Crystal; Space group; System; Method; Remark; net spin magnetisation per cell [Bohr magnetons]; Largest atomic spin magnetic moment [Bohr magnetons]
MnCl2Br2; P-1; neutral vacant Cl site, 30-atom cell; rVV10; -; 19; 3.444
ordered inverse spinel Mg2TiO4; -; Sc-for-Ti substitution, 1 in 4; mBJ; -; 1.002; 0.407
GdCu4In; F-43m; neutral vacant In site, 24-atom cell; r²SCAN; doubtful; 29.67; 6.869
ordered InP0.25As0.5Sb0.25; I-4; neutral native As interstitial, 32-atom cell; SCAN+rVV10; -; 0.926; 0.228